1. initially bare anatase TiO2(101), after adsorbing 2.6 HCl per nm², 1.16 nm² cell: r2SCAN+rVV10 highest occupied level of the slab (relative to vacuum) -7.92 eV, lowest unoccupied level of the slab (relative to vacuum) -5.55 eV
2. La-doped zinc-blende Al₀.₇₅Sc₀.₂₅N (4.17% of cations replaced), cell and ions relaxed to zero stress, single Al₃₄Sc₁₂La₂N₄₈ SQS cell: HSE06 on r2SCAN+rVV10 geometries (remark: not checked against measurements) highest filled level relative to the wurtzite phase's (aligned at the anions) -0.01 eV, lowest empty level relative to the wurtzite phase's (aligned at the anions) -0.64 eV
3. the reaction NHNH* → 2 NH* on Mo(321): r2SCAN+rVV10//rev-vdW-DF2 (remark: not checked against measurements) reaction energy (each species adsorbed separately) -2.60 eV
4. α-cristobalite SiO2(101) with 4.9 single silanols per nm², O atom (in C6H20GeHfN3O3; bonded to Ge and Hf; accepting an H bond from O) of the adsorbed product of the step Ge-O-H* + Hf(NMe2)4 → Ge-O-Hf(NMe2)3* + HNMe2 (earlier: GeCl4 binds at O-H and loses Cl as HCl, then H2O replaces the grafted group's Cl with OH, releasing HCl (three times)), coverage 0.61 per nm²: r2SCAN ΔSCF on r2SCAN+rVV10 geometries (remark: its lab check passed, but had no case like this; the product may have lower forms) core-level O 1s binding energy (from the vacuum level of the adsorbate-free surface, calibrated to one measured line) 536.30 eV, core-level O 1s binding-energy shift (relative to the substrate's own line) -1.67 eV, initial-state part of the O 1s shift (relative to the substrate's own line) -0.66 eV, final-state (screening) part of the O 1s shift (relative to the substrate's own line) -1.01 eV
5. diamond cubic Si, complex of an interstitial O atom and an interstitial H atom, charge 0, spin 1/2, about Cs symmetry, nucleus: H with 2 Si at 1.56 to 1.72 Å, part of the defect, 1.72 Å from the atom with the most spin: DD-PBE0 on HSE06 geometries (remark: this charge is never the stable one; probably depends on the cell's size) isotropic ¹H hyperfine coupling a -19.1 MHz, axial ¹H hyperfine coupling b (A∥ = a + 2b) 7.38 MHz, net spin on the atom (in its Voronoi cell) 0.056 electrons
6. Hf_Si defect 2.6 Å beneath the Si-terminated MnP-type RhSi(011) surface, b < a < c setting: rev-vdW-DF2 (remark: this method missed its lab check on pure metals) substitution energy (Hf taken from solid Hf, Si returned to solid Si) 0.19 eV
7. (001) facet of CuCl₂, top Cu atom (originally bonded to 4 Cl) carrying 2 THF, 1.67 nm² surface cell: r2SCAN+rVV10 (remark: a lower magnetic state may exist; a state may be metastable) Bader charge of the Cu atom 1.11 e, total Bader charge of the ligands 0.20 e, outward displacement of the Cu atom 2.35 Å, length of the Cu atom's shortest bond to the surface 2.27 Å, number of the Cu atom's remaining bonds to the surface 3
8. fluorite CoSi₂ Σ11 (113)[11̄0] STGB containing Ru substituted for Co, areal solute density 2.13 atoms/nm²: DFT-r2SCAN shortest Ru-Si distance 2.44 Å, shortest Ru-Co distance 2.79 Å, expansion normal to the boundary, relative to the clean one 0.07 Å
9. gaseous ZnCl(OCH2CF3), name: chloro(2,2,2-trifluoroethoxo)zinc: ωB97M-V without VV10//ωB97X-D3(BJ) dipole moment 1.99 D
10. bare monoclinic HfO2(001), surface Hf atom (bonded to 5 O, and to 2 F of the adsorbate; 1.2 Å below the adsorbate-free surface's top heavy atom) beside reacted WF6 (split into F5OW (with O from the slab, on Hf) and F (on Hf)), coverage 0.95 per nm²: r2SCAN ΔSCF on r2SCAN+rVV10 geometries (remark: its lab check passed, but had no case like this; the surface is metastable, as it has a lower form; its calibration, in a metal, may not carry over; other products may be lower; less sure for a transition metal in a compound) core-level Hf 4f7/2 binding energy (from the vacuum level of the adsorbate-free surface, calibrated to one measured line) 22.60 eV
11. W(100) substrate with a pseudomorphic Re coating, 3 ML thick: r2SCAN+rVV10 (remark: the slab's magnetism may be an artefact) work function 4.24 eV, shortest distance from the first layer to substrate W 2.69 Å, Bader charge per atom of the first layer -0.35 e, magnitude of the top layer's Hirshfeld spin moment per atom 0.00 μB, top layer's d-band centre relative to the Fermi level -1.14 eV
12. clean Ru(0001), reaction [C2F3O2]* + Hf(NMe2)4 → NMe2* + [C2F3O2]Hf(NMe2)3* (Hf(NMe2)4 = tetrakis(dimethylamido)hafnium) at a full inhibitor layer of CF3COOH (bound by CF3COOH → C2O2F3* + ½ H2; 6.3 per nm²), less one molecule per cell,, 1.57 nm² slab cell, gas phase at 10 Pa: transition-state theory on r2SCAN+rVV10 (remark: not checked against measurements; from a constrained structure, not a true saddle; the adsorbed precursor is ionized, so this holds only at about one per cell; with estimated vibrations) log10 of the net rate per site in s⁻¹, ignoring competing reactions (150 °C) -11.4, log10 of the net rate per site in s⁻¹, ignoring competing reactions (250 °C) -10.5, log10 of the net rate per site in s⁻¹, ignoring competing reactions (350 °C) -9.8
13. the gas-phase dissociative ionization e⁻ + AsCl2(NEtMe) → AsCl(NEtMe)⁺ + Cl + 2 e⁻: B2GP-PLYP-D3(BJ)//ωB97X-D3(BJ) (remark: not checked against measurements) thermochemical threshold energy at 0 K 9.92 eV
14. gaseous HCS⁻, singlet, anion of: thioformyl radical: ωB97X-D3(BJ) Hirshfeld charge on the C atom -0.46 e, Hirshfeld charge on the S atom -0.50 e, Hirshfeld charge on the H atom -0.04 e
15. amorphous-phase InGaZnO₄, O atom (bonded to 3 In; 3.42 Å from the defect) at an O vacancy (charge +2; the missing O was bonded to 2 In and 1 Ga; nearest metals Ga at 2.1 Å, In at 2.5 Å, In at 2.5 Å, Ga at 2.6 Å and Ga at 3.3 Å): HSE06 on r2SCAN geometries (remark: such values missed their lab check; a learned potential made the glass) quadrupole coupling C_Q of ¹⁷O 5.31 MHz
16. zinc-blende GeSi [F-43m], interstitial Zn, ordered model, neutral, 1e20 defects/cm³: r2SCAN + T-matrix and Boltzmann transport (remark: this method missed its lab check; the real, disordered material conducts heat much less well) lattice thermal conductivity at 300 K (with only the defect's force-constant change, as if it had no mass) 75.0 W/(m K)
17. isolated slab with 8 metal-atom layers built from bulk P21/c Hf₀.₅Zr₀.₅O₂ in the (1̄01) orientation, interleaved Hf and Zr planes, each face modified by 3 replacement(s) of one O with 2 F per 35 Å² cell: one-shot HSE06 on r2SCAN+rVV10 orbitals and geometries (remark: not checked against measurements) surface energy (mean of both faces, relative to the crystal and free HF and H2O at 0 K) -0.92 J/m², energy relative to the bulk monoclinic (P21/c) phase and free HF and H2O at 0 K -250.7 meV per cation, energy change from the bare film (per O replaced by 2 F, taking up HF and giving off H2O, negative if favorable) -1.699 eV, change in ionisation energy from the bare film (from the bulk band edge, mean of both faces) 1.72 eV
18. gaseous tris(tert-butyl)aluminium (Al(tBu)3), Al atom (bonded to 3 C), isolated molecule: HSE06 ΔSCF on r2SCAN+rVV10 geometries (remark: its lab check passed, but lacked some of these elements) core-level Al 2p3/2 binding-energy shift (relative to Al bonded to 3 Cl in gaseous AlCl3) -3.99 eV
19. gaseous GaCl(AsH3), name: (arsine)chlorogallium: ωB97M-V without VV10//ωB97X-D3(BJ) (remark: not checked against measurements) mean static electronic polarizability 12.9 Å³
20. Cu3Au-type TiPt₃, after r2SCAN structural relaxation: LAK + Boltzmann transport with a constant relaxation time (remark: the same calculation in r2SCAN missed its lab check on Hall coefficients for a constant mean free path; the mean Hall coefficient's sign depends on the scattering that is assumed; may not be converged) ordinary weak-field Hall coefficient at 295 K (negative if electron-like) 13.5 ×10⁻¹⁰ m³/C
21. wurtzite AlN, vanadium on the Al site, defects of charge +2 at 1×10²⁰ cm⁻³, no scattering by free electrons or holes, mean over crystal directions: HSE06 (partly with r2SCAN force constants) + T-matrix and Boltzmann transport (remark: the same calculation in r2SCAN missed its lab check on dopants that give free carriers) lattice thermal conductivity at 300 K (with only the defect's mass change) 244 W/(m K)
22. GaN (P63mc) with Si on 2.78% of the N sites (1.2×10²¹ cm⁻³), periodic array of neutral dopants, at the undoped r2SCAN lattice, no spin-orbit coupling: HSE06 on r2SCAN geometries (remark: not checked against measurements) shift of the conduction band edge on doping (aligned at the host's cores) 0.111 eV, spectral weight kept by the conduction band edge 93 %, share of the conduction band edge on Si 0.9 %, spin splitting of the conduction band edge (minority minus majority) 0.014 eV
23. D8m W₅Si₃, (100)-oriented single crystal, current in the (100) plane at 90° to [001], completely diffuse boundary scattering at the surfaces: r2SCAN + a Boltzmann size-effect model (remark: not checked against measurements; its bulk resistivity comes from a calculation that missed its lab check) thin-film resistivity at 295 K (5 nm thick) 64.1 μΩ cm, thin-film resistivity at 295 K (10 nm thick) 53.9 μΩ cm, thin-film resistivity at 295 K (20 nm thick) 49.1 μΩ cm
24. aqueous [Co(CN)(H2O)5]⁺, octahedral, quartet, ligand bound by 1 C; ligand, in any protonation state: cyanide: ωB97M-V/SMD//B3LYP-D4 with no outer waters HOMO energy -10.033 eV, LUMO energy (may be a diffuse state) 0.514 eV, continuum solvation energy -380.9 kJ/mol, dipole moment (about the center of mass) 12.81 D